Relaxed structures from a DFT study of a Si vacancy near the interface of Al2O3 on 4H-SiC(0001)

They can include metastable forms and reference structures, such as a clean host or a free molecule. Learned potentials proposed many of the starting structures, and made any amorphous part.

A periodic cell (Al50C75H4O81Si74, charge -3, net moment 1 μB), relaxed in r2SCAN:
284
Lattice="11.0974 0 0 -0.4268 11.0892 0 0.2194 0.2714 24.2736" pbc="T T T"
C 8.161 0.8 0.115
C 10.312 3.089 0.224
C 7.297 3.752 0.203
C 4.265 4.444 0.167
C 6.466 6.661 0.214
C 0.421 8.216 0.192
C 5.564 9.632 0.176
C 0.042 0.099 0.282
C 5.157 1.527 0.307
C 3.414 7.524 0.285
C 8.656 8.918 0.266
C 2.572 10.486 0.274
C 2.196 2.344 0.369
C 1.279 5.248 0.378
C 9.445 5.987 0.419
Si 6.466 0.273 0.802
Si 8.59 2.528 0.791
Si 5.591 3.28 0.844
Si 4.723 6.198 0.771
Si 6.872 8.407 0.795
Si 0.443 1.849 0.886
Si 7.715 5.457 0.898
Si 1.686 7.029 0.871
Si 3.905 9.219 0.908
Si 0.857 9.907 0.878
Si 8.985 10.69 0.855
Si 3.474 1.083 0.979
Si 2.623 4.065 1.001
Si 9.9 7.709 0.988
Si 10.692 4.752 1.057
C 6.455 0.316 2.714
C 8.587 2.541 2.716
C 5.588 3.289 2.743
C 4.722 6.244 2.703
C 6.891 8.455 2.708
C 9.013 10.686 2.746
C 3.459 1.078 2.819
C 0.48 1.822 2.773
C 2.606 4.044 2.843
C 7.719 5.489 2.778
C 1.737 6.988 2.772
C 9.871 7.724 2.835
C 3.876 9.225 2.774
C 0.903 9.944 2.765
C 10.706 4.761 2.88
Si 1.744 0.577 3.425
Si 9.856 1.323 3.399
Si 6.88 2.05 3.368
Si 3.901 2.809 3.444
Si 8.983 4.258 3.437
Si 6.006 5.018 3.395
Si 3.034 5.781 3.423
Si 8.149 7.223 3.411
Si 5.171 7.97 3.369
Si 2.173 8.714 3.421
Si 10.29 9.46 3.423
Si 7.304 10.184 3.38
Si 4.332 10.932 3.42
Si 0.898 3.531 3.47
Si 0.049 6.5 3.47
C 1.75 0.583 5.304
C 9.86 1.332 5.286
C 6.874 2.065 5.26
C 3.894 2.806 5.318
C 0.903 3.538 5.336
C 8.997 4.282 5.309
C 6.01 5.032 5.283
C 3.035 5.774 5.307
C 0.05 6.501 5.335
C 8.151 7.24 5.292
C 5.165 7.983 5.268
C 2.178 8.717 5.303
C 10.296 9.466 5.299
C 7.303 10.195 5.264
C 4.319 10.938 5.292
Si 6.456 0.341 5.928
Si 3.463 1.072 5.946
Si 8.57 2.559 5.936
Si 5.61 3.303 5.934
Si 7.719 5.521 5.941
Si 4.742 6.268 5.941
Si 9.858 7.742 5.943
Si 6.872 8.48 5.926
Si 3.886 9.218 5.945
Si 9.006 10.692 5.928
Si 0.467 1.809 5.954
Si 2.614 4.044 5.954
Si 10.71 4.773 5.96
Si 1.756 6.998 5.964
Si 0.903 9.948 5.957
C 6.457 0.35 7.782
C 3.462 1.079 7.809
C 0.473 1.811 7.82
C 8.57 2.576 7.794
C 5.618 3.318 7.801
C 2.616 4.049 7.823
C 10.713 4.778 7.829
C 7.725 5.539 7.815
C 4.742 6.276 7.818
C 1.755 6.993 7.836
C 9.861 7.748 7.81
C 6.871 8.492 7.785
C 3.878 9.229 7.816
C 0.909 9.946 7.834
C 9.011 10.694 7.784
Si 5.191 1.573 8.443
Si 8.566 8.988 8.439
Si 8.156 0.844 8.483
Si 2.193 2.316 8.457
Si 10.275 3.039 8.458
Si 7.321 3.816 8.475
Si 4.336 4.539 8.458
Si 1.324 5.267 8.479
Si 9.432 6.029 8.461
Si 6.45 6.783 8.467
Si 3.462 7.511 8.485
Si 0.469 8.222 8.473
Si 5.595 9.733 8.5
Si 2.615 10.46 8.506
Si 10.712 11.168 8.47
C 8.296 0.888 10.247
C 5.058 1.725 10.248
C 2.189 2.336 10.327
C 10.297 3.062 10.324
C 4.341 4.55 10.342
C 9.443 6.049 10.33
C 8.564 8.991 10.316
C 5.547 9.612 10.277
C 7.355 3.849 10.392
C 1.315 5.252 10.378
C 6.458 6.773 10.351
C 3.417 7.489 10.371
C 0.464 8.201 10.365
C 2.614 10.468 10.434
C 10.754 11.14 10.351
Si 0.485 1.81 10.893
Si 8.582 2.501 10.905
Si 5.661 3.305 10.938
Si 2.63 4.047 10.945
Si 4.747 6.287 10.949
Si 6.821 8.555 10.912
Si 8.966 10.741 10.906
Si 3.5 1.143 11.041
Si 10.674 4.768 10.963
Si 7.75 5.613 11.033
Si 1.739 6.959 10.978
Si 9.825 7.772 10.956
Si 3.947 9.233 10.96
Si 0.915 9.911 11.004
H 0.534 1.772 12.367
H 4.73 6.257 12.441
O 10.486 4.706 12.549
O 3.494 1.485 12.625
O 8.574 2.449 12.596
O 5.683 3.264 12.594
O 2.784 4.12 12.617
O 7.811 5.943 12.637
O 1.782 6.88 12.648
O 9.65 7.939 12.615
O 6.79 8.62 12.63
O 4.095 9.228 12.6
O 9.111 10.732 12.561
O 0.837 9.619 12.654
O 6.493 0.568 12.948
Al 5.595 10.041 13.139
Al 4.122 2.926 13.504
Al 8.027 7.52 13.537
Al 6.903 2.145 13.67
Al 9.421 3.916 13.698
Al 10.133 9.414 13.695
Al 9.634 1 13.788
Al 1.81 8.358 13.789
Al 2.559 5.384 13.932
O 10.476 2.543 14.17
O 10.565 11.053 14.431
O 7.784 3.719 14.562
O 8.594 8.981 14.624
O 2.551 9.839 14.63
O 5.201 2.112 14.722
O 3.941 4.418 14.722
O 8.183 1.032 14.828
O 2.803 7.007 14.769
O 0.275 8.481 14.813
Al 1.189 11.013 14.838
O 1.302 4.492 15.011
O 5.416 10.073 15.048
O 2.102 1.598 15.095
Al 0.795 2.741 15.149
O 9.799 5.137 15.073
O 7.66 6.819 15.236
Al 7.994 5.101 15.654
Al 3.868 9.502 15.848
Al 6.735 11.119 15.781
Al 0.156 5.442 15.984
Al 4.683 1.391 16.181
Al 8.139 8.371 16.23
Al 4.454 4.34 16.389
Al 2.868 7.092 16.52
Al 0.377 8.53 16.635
O 0.609 10.537 16.599
O 10.969 2.316 16.692
O 6.222 4.341 16.761
O 1.003 6.789 16.75
O 4.56 7.892 16.769
O 3.54 11.006 16.846
O 6.34 1.276 16.9
O 2.346 8.776 16.91
O 7.411 9.987 16.968
O 4.037 2.747 17.165
O 9.689 8.392 17.168
O 8.851 5.006 17.316
O 3.27 5.469 17.294
Al 0.276 0.816 17.504
Al 6.828 2.872 17.617
O 0.308 4.635 17.647
Al 10.001 3.508 17.739
O 7.288 7.409 17.728
Al 2.03 10.391 17.741
O 8.501 2.537 18.048
Al 5.618 7.728 18.164
O 1.895 1.028 18.297
Al 8.633 6.423 18.341
Al 1.835 5.176 18.373
Al 3.25 2.111 18.589
O 0.552 8.988 18.639
O 9.714 11.199 18.579
Al 7.097 10.266 18.702
O 5.53 9.417 18.897
Al 9.888 9.017 18.968
O 2.328 3.537 19.204
O 10.543 2.66 19.306
O 6.165 3.407 19.335
O 2.698 9.975 19.305
Al 9.147 1.426 19.384
O 9.796 7.191 19.423
O 4.579 1.151 19.47
O 5.348 6.416 19.497
O 7.348 0.766 19.579
O 8.192 9.286 19.636
O 1.687 6.415 19.684
Al 4.303 10.433 19.655
O 8.118 5.474 19.77
Al 1.785 8.406 19.799
Al 6.46 5.063 19.909
Al 0.956 2.859 20.116
Al 5.927 2.002 20.421
O 3.374 8.113 20.602
Al 9.412 6.263 20.92
O 1.497 1.368 21.009
Al 4.426 6.868 21.02
O 10.207 9.662 20.99
O 9.595 1.111 21.2
O 0.669 4.189 21.21
Al 1.5 5.816 21.421
Al 8.506 9.17 21.424
O 4.508 10.307 21.423
Al 11.145 0.246 21.474
O 1.372 9.086 21.502
O 4.412 2.547 21.587
O 3.419 5.465 21.597
O 11.007 6.84 21.733
O 8.272 7.377 21.722
O 7.193 2.321 21.788
O 6.426 5.121 21.767
O 5.715 7.856 21.838
O 9.236 4.682 22.022
Al 3.02 9.329 22.029
O 7.249 10.336 21.98
Al 2.962 1.449 22.105
Al 8.243 0.924 22.379
Al 7.642 3.941 22.511
Al -0.018 8.533 22.502
Al 5.731 9.573 22.49
Al 3.941 4.061 22.607
Al 6.865 6.763 22.561
Al 10.835 4.226 22.748
O 2.751 10.972 23.016
O 0.393 0.384 23.128
O 3.528 8.071 23.133
O 9.346 9.151 23.128
O 2.594 2.827 23.163
O 1.226 5.278 23.223
H 5.35 1.79 23.487
H 9.72 6.311 23.606

A periodic cell (Al50C75H4O81Si74, charge -3, net moment 1 μB), relaxed in r2SCAN:
284
Lattice="11.0974 0 0 -0.4268 11.0892 0 0.2194 0.2714 24.2736" pbc="T T T"
C 8.155 0.777 0.119
C 10.313 3.056 0.199
C 7.299 3.733 0.197
C 4.265 4.422 0.165
C 6.464 6.642 0.217
C 0.411 8.189 0.199
C 5.563 9.611 0.181
C 0.033 0.07 0.3
C 5.157 1.501 0.31
C 3.413 7.504 0.271
C 8.649 8.893 0.273
C 2.566 10.46 0.268
C 2.198 2.317 0.367
C 1.276 5.215 0.352
C 9.439 5.964 0.412
Si 6.464 0.248 0.802
Si 8.589 2.504 0.777
Si 5.592 3.257 0.831
Si 4.72 6.176 0.758
Si 1.682 7.001 0.847
Si 6.866 8.386 0.796
Si 0.442 1.822 0.877
Si 7.712 5.437 0.891
Si 3.9 9.196 0.899
Si 0.852 9.878 0.876
Si 8.975 10.665 0.859
Si 3.472 1.055 0.974
Si 2.62 4.039 0.988
Si 10.686 4.722 1.022
Si 9.892 7.683 0.985
C 6.45 0.289 2.721
C 8.583 2.515 2.711
C 5.587 3.263 2.738
C 4.717 6.221 2.697
C 6.884 8.432 2.714
C 3.456 1.05 2.817
C 0.475 1.796 2.768
C 2.601 4.018 2.833
C 7.714 5.468 2.776
C 1.732 6.961 2.757
C 9.861 7.699 2.836
C 3.87 9.201 2.772
C 0.897 9.916 2.767
C 9.002 10.659 2.755
C 10.701 4.734 2.856
Si 1.74 0.551 3.415
Si 9.851 1.298 3.388
Si 6.875 2.022 3.363
Si 3.896 2.783 3.429
Si 0.892 3.507 3.448
Si 8.98 4.232 3.419
Si 6.001 4.992 3.381
Si 3.028 5.755 3.406
Si 0.042 6.472 3.449
Si 8.14 7.201 3.409
Si 5.164 7.946 3.363
Si 2.169 8.687 3.41
Si 10.283 9.434 3.417
Si 7.295 10.158 3.384
Si 4.326 10.905 3.418
C 1.746 0.558 5.298
C 9.853 1.306 5.279
C 6.866 2.031 5.267
C 3.886 2.78 5.306
C 0.894 3.515 5.316
C 8.99 4.253 5.297
C 6.004 5.001 5.272
C 3.027 5.749 5.291
C 0.039 6.477 5.318
C 8.138 7.22 5.297
C 5.157 7.958 5.269
C 2.174 8.693 5.299
C 10.288 9.443 5.298
C 7.292 10.168 5.279
C 4.312 10.911 5.3
Si 6.443 0.308 5.938
Si 3.455 1.051 5.937
Si 0.463 1.788 5.931
Si 8.565 2.532 5.92
Si 5.599 3.275 5.919
Si 2.604 4.02 5.93
Si 10.702 4.75 5.936
Si 7.712 5.494 5.923
Si 4.734 6.237 5.921
Si 1.745 6.971 5.941
Si 9.851 7.717 5.933
Si 6.856 8.454 5.936
Si 3.881 9.189 5.945
Si 0.899 9.924 5.945
Si 8.999 10.669 5.92
C 6.436 0.311 7.822
C 3.452 1.06 7.809
C 0.468 1.792 7.797
C 8.565 2.544 7.787
C 5.604 3.29 7.793
C 2.603 4.025 7.796
C 10.703 4.757 7.802
C 7.721 5.508 7.794
C 4.736 6.244 7.792
C 1.739 6.969 7.807
C 9.851 7.728 7.801
C 6.849 8.464 7.817
C 3.869 9.198 7.833
C 0.904 9.924 7.823
C 9.001 10.675 7.786
Si 8.149 0.82 8.448
Si 5.164 1.566 8.449
Si 2.179 2.302 8.441
Si 10.276 3.025 8.426
Si 4.314 4.519 8.432
Si 9.426 6.006 8.444
Si 8.559 8.958 8.45
Si 10.714 11.152 8.442
Si 7.307 3.796 8.456
Si 1.315 5.245 8.452
Si 6.442 6.732 8.459
Si 3.443 7.463 8.458
Si 0.464 8.198 8.466
Si 5.563 9.681 8.537
Si 2.601 10.441 8.512
C 8.214 0.848 10.282
C 5.098 1.666 10.291
C 2.171 2.33 10.31
C 10.282 3.032 10.287
C 4.311 4.528 10.303
C 1.305 5.231 10.333
C 9.443 6.026 10.306
C 6.449 6.722 10.331
C 3.414 7.434 10.314
C 8.554 8.971 10.318
C 10.731 11.142 10.313
C 7.33 3.824 10.353
C 0.471 8.187 10.351
C 5.514 9.621 10.43
C 2.595 10.472 10.426
Si 0.473 1.797 10.888
Si 8.583 2.536 10.906
Si 5.623 3.327 10.938
Si 2.609 4.042 10.946
Si 10.684 4.752 10.938
Si 4.735 6.252 10.936
Si 8.999 10.699 10.912
Si 7.768 5.567 11.033
Si 1.733 6.924 10.99
Si 9.839 7.746 10.958
Si 6.84 8.448 11.014
Si 0.892 9.908 10.995
Al 6.463 0.331 11.1
Si 3.47 1.152 11.057
Si 3.808 9.136 11.072
H 0.506 1.76 12.359
H 4.716 6.225 12.419
O 10.565 4.677 12.519
O 9.078 10.768 12.543
O 3.5 1.546 12.617
O 8.565 2.553 12.561
O 5.631 3.411 12.576
O 2.751 4.139 12.599
O 7.954 5.762 12.648
O 1.746 6.806 12.64
O 9.715 7.895 12.603
O 6.902 8.315 12.608
O 3.485 8.909 12.617
O 0.779 9.689 12.623
O 6.455 0.9 12.695
Al 4.103 2.999 13.528
Al 8.102 7.44 13.552
Al 6.881 2.313 13.73
Al 9.39 4.015 13.66
Al 2.063 8.495 13.686
Al 10.206 9.395 13.699
Al 9.609 1.017 13.801
Al 2.504 5.456 13.91
O 10.405 2.584 14.153
O 10.514 11.076 14.442
O 7.776 3.752 14.583
O 8.689 8.924 14.613
O 8.069 1.036 14.713
O 5.251 2.226 14.716
O 3.907 4.475 14.693
O 2.824 7.063 14.756
O 0.378 8.576 14.77
O 2.535 9.996 14.753
Al 1.123 11.067 14.931
O 1.262 4.54 14.992
O 9.78 5.202 15.04
O 2.008 1.662 15.092
Al 0.721 2.806 15.137
O 7.645 6.822 15.243
O 5.106 10.68 15.538
Al 7.969 5.125 15.693
Al 6.736 11.233 15.876
Al 0.136 5.491 15.986
Al 4.826 1.264 16.122
Al 3.736 9.7 16.061
Al 8.154 8.391 16.211
Al 4.468 4.346 16.346
Al 2.861 7.155 16.502
Al 0.368 8.568 16.561
O 10.872 2.371 16.675
O 0.983 6.857 16.703
O 0.508 10.596 16.667
O 6.257 4.445 16.762
O 4.521 8.018 16.803
O 7.444 10.019 16.946
O 6.44 1.421 16.987
O 2.299 8.851 17
O 4.115 2.742 17.066
O 3.289 11.255 17.146
O 9.7 8.401 17.178
O 8.91 5.08 17.309
O 3.29 5.513 17.257
Al 0.143 0.887 17.528
O 0.355 4.665 17.644
Al 6.821 2.996 17.678
O 7.287 7.453 17.719
Al 10.016 3.577 17.786
Al 1.822 10.403 17.938
O 8.489 2.681 18.16
Al 5.617 7.791 18.16
Al 8.646 6.484 18.335
Al 3.281 1.943 18.372
Al 1.921 5.112 18.37
O 1.686 1.099 18.457
O 9.573 11.236 18.567
O 0.544 9.075 18.713
Al 7.139 10.319 18.703
O 5.546 9.485 18.889
Al 9.876 9.024 18.978
O 2.427 3.477 19.109
O 10.579 2.653 19.301
Al 9.119 1.501 19.427
O 6.144 3.464 19.369
O 9.817 7.217 19.436
O 2.647 10.031 19.446
O 4.583 1.169 19.491
O 5.367 6.458 19.497
O 7.355 0.801 19.622
O 8.183 9.279 19.647
O 1.712 6.389 19.669
Al 4.292 10.467 19.653
O 8.13 5.506 19.753
Al 1.782 8.375 19.827
Al 6.471 5.11 19.915
Al 1.071 2.741 19.998
Al 5.914 2.027 20.418
O 3.399 8.113 20.576
Al 9.426 6.25 20.911
Al 4.439 6.87 21.018
O 10.206 9.674 21.012
O 1.51 1.326 21.063
O 9.603 1.144 21.229
O 0.758 4.095 21.159
Al 1.512 5.757 21.386
Al 8.509 9.162 21.428
O 4.517 10.31 21.431
Al 11.143 0.256 21.497
O 1.374 8.994 21.537
O 4.436 2.543 21.619
O 3.441 5.46 21.596
O 11.014 6.789 21.73
O 8.291 7.363 21.728
O 7.194 2.327 21.8
O 6.455 5.135 21.773
O 5.73 7.857 21.844
O 9.27 4.639 21.992
Al 3.026 9.322 22
O 7.26 10.329 21.997
Al 2.996 1.43 22.092
Al 8.235 0.923 22.374
Al 7.662 3.939 22.497
Al -0.026 8.49 22.508
Al 5.734 9.571 22.487
Al 3.94 4.046 22.6
Al 6.878 6.764 22.562
Al 10.88 4.131 22.677
O 2.744 10.95 23.019
O 3.546 8.072 23.123
O 9.34 9.115 23.14
O 0.364 0.331 23.154
O 2.606 2.795 23.17
O 1.239 5.218 23.197
H 5.351 1.764 23.49
H 9.716 6.278 23.598

A periodic cell (Al50C75H4O81Si74, charge -2), relaxed in r2SCAN:
284
Lattice="11.0974 0 0 -0.4268 11.0892 0 0.2194 0.2714 24.2736" pbc="T T T"
C 8.152 0.779 0.119
C 10.31 3.059 0.199
C 7.297 3.735 0.197
C 4.263 4.424 0.164
C 6.461 6.644 0.216
C 0.41 8.191 0.198
C 5.56 9.613 0.179
C 0.031 0.072 0.297
C 5.154 1.503 0.308
C 3.41 7.505 0.269
C 8.648 8.896 0.27
C 2.564 10.462 0.266
C 2.195 2.319 0.365
C 1.273 5.216 0.352
C 9.436 5.967 0.411
Si 6.462 0.25 0.796
Si 8.587 2.506 0.772
Si 5.59 3.259 0.826
Si 4.717 6.178 0.753
Si 1.68 7.002 0.843
Si 6.864 8.388 0.789
Si 0.439 1.824 0.872
Si 7.709 5.439 0.887
Si 3.898 9.198 0.894
Si 0.85 9.88 0.871
Si 8.973 10.668 0.854
Si 3.469 1.057 0.969
Si 2.619 4.041 0.984
Si 10.683 4.724 1.019
Si 9.89 7.685 0.98
C 6.446 0.292 2.719
C 8.58 2.518 2.71
C 5.583 3.264 2.736
C 4.714 6.223 2.696
C 6.881 8.435 2.712
C 3.453 1.051 2.816
C 0.472 1.798 2.767
C 2.599 4.019 2.832
C 7.711 5.47 2.775
C 1.729 6.963 2.757
C 9.858 7.701 2.835
C 3.867 9.203 2.771
C 0.894 9.918 2.766
C 8.999 10.662 2.753
C 10.698 4.736 2.856
Si 1.736 0.553 3.408
Si 9.848 1.3 3.381
Si 6.872 2.024 3.355
Si 3.893 2.784 3.422
Si 0.889 3.509 3.442
Si 8.976 4.235 3.413
Si 5.997 4.994 3.374
Si 3.024 5.757 3.399
Si 0.038 6.474 3.443
Si 8.136 7.204 3.401
Si 5.161 7.948 3.355
Si 2.166 8.688 3.403
Si 10.28 9.437 3.41
Si 7.292 10.16 3.375
Si 4.323 10.907 3.41
C 1.741 0.56 5.296
C 9.849 1.308 5.277
C 6.863 2.033 5.265
C 3.883 2.781 5.304
C 0.89 3.517 5.314
C 8.986 4.257 5.295
C 6 5.004 5.27
C 3.022 5.751 5.289
C 0.034 6.48 5.317
C 8.133 7.224 5.295
C 5.154 7.96 5.266
C 2.169 8.695 5.297
C 10.283 9.446 5.297
C 7.288 10.171 5.277
C 4.309 10.912 5.298
Si 6.439 0.311 5.926
Si 3.452 1.052 5.925
Si 0.46 1.79 5.922
Si 8.562 2.535 5.911
Si 5.596 3.278 5.908
Si 2.6 4.022 5.92
Si 10.698 4.752 5.928
Si 7.707 5.498 5.914
Si 4.73 6.239 5.911
Si 1.74 6.973 5.933
Si 9.846 7.72 5.925
Si 6.852 8.457 5.926
Si 3.876 9.19 5.934
Si 0.894 9.926 5.936
Si 8.995 10.673 5.911
C 6.432 0.314 7.821
C 3.447 1.06 7.804
C 0.464 1.794 7.794
C 8.561 2.549 7.785
C 5.601 3.295 7.788
C 2.599 4.027 7.793
C 10.699 4.76 7.8
C 7.716 5.514 7.791
C 4.731 6.246 7.788
C 1.734 6.969 7.805
C 9.844 7.732 7.799
C 6.843 8.47 7.815
C 3.863 9.198 7.831
C 0.897 9.925 7.82
C 8.995 10.678 7.786
Si 8.145 0.83 8.44
Si 5.155 1.574 8.436
Si 2.175 2.305 8.431
Si 10.274 3.029 8.42
Si 7.303 3.804 8.448
Si 4.308 4.521 8.424
Si 1.309 5.246 8.446
Si 9.422 6.01 8.439
Si 3.434 7.461 8.45
Si 8.555 8.962 8.446
Si 10.708 11.156 8.436
Si 6.434 6.737 8.45
Si 0.457 8.198 8.46
Si 5.553 9.684 8.526
Si 2.591 10.442 8.501
C 8.214 0.855 10.278
C 5.093 1.672 10.283
C 2.176 2.328 10.305
C 10.29 3.029 10.284
C 7.331 3.832 10.349
C 4.309 4.524 10.297
C 1.304 5.223 10.332
C 9.443 6.026 10.304
C 6.443 6.73 10.324
C 3.411 7.42 10.312
C 0.468 8.18 10.347
C 8.552 8.971 10.319
C 10.727 11.141 10.311
C 5.503 9.623 10.425
C 2.584 10.471 10.422
Si 0.478 1.787 10.897
Si 8.59 2.538 10.918
Si 10.683 4.747 10.944
Si 4.744 6.247 10.946
Si 8.997 10.69 10.925
Si 5.636 3.324 10.954
Si 2.614 4.037 10.957
Si 7.774 5.572 11.039
Si 1.732 6.914 11
Si 9.841 7.739 10.967
Si 6.852 8.448 11.023
Si 0.886 9.89 11.006
Al 6.478 0.318 11.126
Si 3.48 1.136 11.07
Si 3.811 9.121 11.08
H 0.523 1.754 12.366
H 4.727 6.22 12.426
O 10.553 4.677 12.521
O 9.068 10.775 12.547
O 3.507 1.539 12.619
O 8.564 2.565 12.561
O 5.624 3.417 12.582
O 2.752 4.131 12.604
O 7.936 5.782 12.644
O 1.745 6.798 12.643
O 9.713 7.893 12.606
O 6.897 8.324 12.612
O 3.477 8.899 12.616
O 0.777 9.668 12.625
O 6.459 0.915 12.695
Al 4.105 2.992 13.55
Al 8.096 7.442 13.567
Al 9.401 4.001 13.681
Al 2.055 8.481 13.711
Al 10.22 9.371 13.727
Al 9.622 0.998 13.827
Al 6.891 2.306 13.752
Al 2.505 5.445 13.93
O 10.419 2.568 14.147
O 10.534 11.057 14.436
O 7.782 3.75 14.585
O 8.689 8.92 14.618
O 8.078 1.033 14.72
O 5.259 2.218 14.721
O 3.91 4.467 14.701
O 2.539 9.988 14.747
O 2.828 7.055 14.758
O 0.384 8.553 14.787
O 1.261 4.538 14.995
O 9.784 5.193 15.045
Al 1.139 11.072 14.95
O 2.023 1.669 15.073
Al 0.728 2.803 15.145
O 7.646 6.817 15.245
O 5.119 10.675 15.527
Al 7.966 5.121 15.707
Al 6.742 11.228 15.885
Al 0.136 5.488 15.999
Al 4.834 1.257 16.133
Al 3.749 9.696 16.061
Al 8.155 8.387 16.224
Al 4.475 4.345 16.358
Al 2.871 7.153 16.508
Al 0.378 8.559 16.59
O 10.877 2.364 16.671
O 0.996 6.845 16.718
O 0.518 10.606 16.669
O 6.268 4.439 16.76
O 4.53 8.014 16.797
O 6.447 1.417 16.989
O 2.306 8.848 16.996
O 7.452 10.016 16.952
O 4.121 2.738 17.07
O 3.304 11.236 17.131
O 9.703 8.392 17.181
O 8.92 5.082 17.313
O 3.299 5.51 17.26
Al 0.155 0.893 17.55
O 0.361 4.655 17.647
Al 6.828 2.991 17.687
O 7.29 7.45 17.718
Al 10.021 3.573 17.789
Al 1.838 10.409 17.933
O 8.497 2.676 18.162
Al 5.62 7.789 18.163
Al 8.655 6.49 18.34
Al 3.287 1.97 18.395
Al 1.922 5.122 18.373
O 1.709 1.104 18.452
O 9.587 11.224 18.578
O 0.548 9.069 18.697
Al 7.135 10.315 18.709
O 5.542 9.484 18.886
Al 9.878 9.036 18.988
O 2.431 3.488 19.12
O 10.593 2.635 19.291
Al 9.123 1.492 19.43
O 6.147 3.464 19.369
O 9.821 7.224 19.443
O 2.646 10.033 19.445
O 4.587 1.172 19.489
O 5.367 6.458 19.495
O 7.359 0.799 19.621
O 8.179 9.276 19.649
O 1.711 6.395 19.671
Al 4.292 10.468 19.653
O 8.133 5.509 19.754
Al 1.782 8.376 19.825
Al 6.473 5.113 19.916
Al 1.073 2.752 20.009
Al 5.914 2.029 20.423
O 3.399 8.116 20.575
Al 9.426 6.254 20.915
Al 4.437 6.872 21.015
O 10.205 9.676 21.005
O 1.512 1.329 21.061
O 9.605 1.147 21.23
O 0.75 4.103 21.159
Al 1.511 5.763 21.389
Al 8.507 9.163 21.429
O 4.515 10.314 21.431
Al 11.145 0.258 21.495
O 1.372 8.998 21.533
O 4.435 2.545 21.617
O 3.438 5.463 21.595
O 11.014 6.791 21.735
O 8.29 7.365 21.733
O 7.193 2.328 21.801
O 6.453 5.136 21.773
O 5.727 7.859 21.843
O 9.267 4.643 21.994
Al 3.025 9.323 21.997
O 7.26 10.331 21.997
Al 2.996 1.431 22.092
Al 8.235 0.924 22.372
Al 7.661 3.941 22.495
Al -0.026 8.492 22.506
Al 5.733 9.573 22.483
Al 3.939 4.049 22.596
Al 6.875 6.765 22.56
Al 10.875 4.137 22.678
O 2.744 10.95 23.02
O 3.541 8.074 23.123
O 9.342 9.122 23.139
O 0.366 0.334 23.152
O 2.606 2.796 23.169
O 1.238 5.218 23.198
H 5.349 1.766 23.488
H 9.713 6.279 23.597
